Calculated properties

Compound & Symmetry & Case & Method & Remark & Result \\
\hline
ordered In$_{0.2}$Ga$_{0.8}$P$_{0.8}$Sb$_{0.2}$ & Imm2 & - & r2SCAN0 & - & computed widest gap near the Fermi level 1.585 eV; computed gap between filled and empty levels 1.585 eV \\
ordered Mg$_{2.5}$Zn$_{0.5}$N$_{2}$ & Pmmn & C incorporated on the N sublattice ($\mathrm{C_{N}}$) (6-fold site), 1/16 substitution & PBEsol & doubtful & computed widest gap near the Fermi level 0.500 eV \\
CaScSe2 & R-3m & - & PBEsol & - & elastic constant C13 48.48 GPa; elastic constant C33 113.6 GPa; elastic constant C44 59.98 GPa; Poisson's ratio (Hill average) 0.236; longitudinal speed of sound in a polycrystal 5.300 km/s; transverse speed of sound in a polycrystal 3.117 km/s \\
InAg$_{2}$Sr$_{2}$ & C2/c & (010) facet, 6.1 Å slab & PBEsol & - & work function 2.80 eV \\